Simulation summary

Task: estimate the r2SCAN ΔSCF on r2SCAN+rVV10 geometries result for a surface O atom (bonded to 2 Al; accepting an H bond from N; 2.4 Å below the adsorbate-free surface's top heavy atom) beside reacted Mo(NMe2)4 (turned into C8H25MoN4 (with H from the slab, on O)) on amorphous Al2O3 with 7.2 OH per nm² (coverage 0.90 per nm²) (remark: its lab check passed, but had no case like this; one small patch, and a learned potential made the glass; the surface is metastable, as it has a lower form; other products may be lower).
Answer: O 1s core ionization energy (relative to the vacuum level of the surface with no adsorbate, calibrated using one experimental peak) 535.33 eV, O 1s chemical shift referenced to the substrate's own O 1s line -0.70 eV, initial-state component of the O 1s binding energy shift with respect to the substrate line -0.43 eV and O 1s final-state shift vs. the substrate line -0.27 eV

Task: estimate the PBEsol (partly with r2SCAN force constants) + T-matrix and Boltzmann transport result for a K_Si center in beta-SiC (+1 charge state with 2 unpaired e⁻, excluding scattering by free carriers) (remark: the same calculation in r2SCAN missed its lab check on dopants that give free carriers; the defect's scattering is probably a little low; leaves out scattering by the defect's spin or reorientation; may not be converged in the phonon mesh; rough, as it's largely extrapolated to long waves).
Answer: phonon thermal conductivity at room temperature and a defect density of 1 × 10²¹ cm⁻³ 54.4 W/m·K

Task: estimate the r2SCAN ΔSCF on r2SCAN+rVV10 geometries result for a surface Ru atom (bonded to H and 9 Ru, and to 2 C of the adsorbate; 0.1 Å above the adsorbate-free surface's top heavy atom) beside intact adsorbed acetylacetone (enol) on clean Ru(0001) (coverage 0.99 × 10¹⁴ cm⁻²) (remark: its lab check passed, but had no case like this).
Answer: E_B(Ru 3d5/2) (E_F = 0, calibrated to one experimental line) 279.69 eV, Ru 3d5/2 chemical shift referenced to the substrate's own Ru 3d5/2 line -0.30 eV, initial-state component of the Ru 3d5/2 binding energy shift with respect to the substrate line -0.28 eV and Ru 3d5/2 final-state shift vs. the substrate line -0.02 eV

Q: What does r2SCAN+rVV10 give for the reaction O-H* + Ti(NMe2)4 → O-Ti(NMe2)3* + HNMe2 (Ti(NMe2)4 = tetrakis(dimethylamido)titanium) on Cu₂O(100) with 5.6 bridging OH/nm² (model of native copper oxide) (1.43 nm² supercell)?
A: The d_TS(H–N) of the bond formed in the reaction is 1.41 Å, the d_TS(Ti–O) of the bond formed in the reaction is 2.36 Å, the O–H separation at the saddle point for the bond that breaks is 1.12 Å, the Ti–N separation at the saddle point for the bond that breaks is 2.05 Å, the lower bound for the imaginary normal-mode frequency of the first-order saddle point is 415 cm-1 and the zero-point correction to the activation energy measured from the separated reactants is -0.02 eV.

Task: estimate the r2SCAN meta-GGA result for S on O's site in monoclinic HfO2 (space group P21/c) (on the O site with 3 Hf neighbours at a mean 2.08 Å, net spin 0 μB at charge +8 and 1 μB at charge +7) (remark: it has rearranged away from the named sites; the same atoms are lower as another defect; one charge is never the lowest (negative U); an unsure charge correction; the host also self-traps holes; such energies were too low in their lab check).
Answer: optical ionization energy (vertical) for hole detrapping from charge +8 3.11 eV

Q: What does LAK on r2SCAN geometries give for an H atom (of a hydroxyl; nearest O at 0.967 and 2.73 Å; its O has Ga at 1.92 Å (which has 4 O), Ga at 1.96 Å (4 O)) at an O vacancy holding two H (charge +2; as one H on metal and a hydroxyl; the missing O was bonded to 2 In and 1 Ga; nearest metals Ga at 1.7 Å, In at 2.0 Å, In at 2.4 Å, Ga at 3.3 Å and Zn at 3.8 Å) in InGaZnO₄ (amorphous, low density, 4.75 g/cm³) (remark: such values missed their lab check, which had only other elements; a learned potential made the glass)?
A: The ²H QCC (C_Q) is 0.298 MHz and the EFG asymmetry parameter η is 0.10.

Q: What does LC-ωPBE-D3(BJ)/SMD//B3LYP-D4 with no outer waters give for [Cu(H₂O)₆]²⁺ + C₄H₄O₆²⁻ = [Cu(C₄H₄O₆)(H₂O)₃] + 3 H₂O (aqueous) (ligand, in any protonation state: L-tartrate) (remark: the same calculation in ωB97M-V/SMD missed its lab check; the method's mean absolute error on like measurements is 8.8 log units)?
A: The log K for binding at 25 °C is 14.9.

Task: estimate the PBE0-D3(BJ) on r2SCAN+rVV10 geometries result for the reaction Si-O + HCl → Si-Cl + H-O of one molecule with one Si-O bond in amorphous SiO₂ network (single typical site: bond length 1.62 Å, Si under attack with 4 O neighbors, departing O with 2 Si neighbors and a bond angle of 142°) (remark: a learned potential made the glass).
Answer: calculated zone-center band gap of the bare supercell before adding the molecule 8.30 eV, calculated band gap E_g of the simulation cell (Γ point, pre-reactive complex) 7.76 eV, calculated HOMO–LUMO gap of the transition-state cell at Γ 7.12 eV and calculated product-state energy gap of the cell at the Gamma point 7.80 eV

Q: What does ωB97M-V//r2SCAN+rVV10 give for the reaction OH* + AcOH → OAc* + H2O (AcOH = acetic acid) on β-Si₃N₄(0001) with 6.0 OH/nm² and 6.0 NH/nm² (1.50 nm² supercell) (remark: not checked against measurements; the slab has a lower form)?
A: The reaction energy from the separated reactants to the adsorbed products is -0.32 eV, the net reaction energy with reactants and products at infinite separation is -0.15 eV and the gaseous product desorption energy is 0.17 eV.

Task: estimate the DLPNO-CCSD(T)/CBS//B3LYP-D4 plus ωB97M-V/SMD solvation result for the aqueous cleavage of the Si-Br bond of SiH2(SiH3)-Br (a cluster model of silicon after a halogen's etch) by water (3 further explicit waters, in pure water, associative path) (remark: this method missed its lab check).
Answer: ΔG(separated reactants → reactant complex) at 25 °C 26.3 kJ/mol, ΔG(INT) vs. separated reactants (adduct, 25 °C) 17.0 kJ/mol and product-complex free energy at 25 °C, referenced to the free reactants -2.6 kJ/mol

Q: What does rev-vdW-DF2 give for an ordered monolayer of the carboxylic acid C5H10O2 (R-COOH → RCOO* + ½ H2, R = butyl) on clean Co(0001) (3.81 molecules/nm², 1 per cell) (remark: this kind of calculation missed its lab check; such changes were mostly too negative)?
A: The coating-induced work function change is -1.41 eV.

Task: estimate the optB88-vdW//rev-vdW-DF2 result for the elementary step Al(CH₃CH(CH₃)O)(CH₃)* → Al(CH₃)* + CH₃CH(CH₃)O* over γ-TiAl(110) with Al termination (remark: the same calculation in rev-vdW-DF2 missed its lab check).
Answer: activation energy (E_a) relative to the adsorbed reactant state 0.54 eV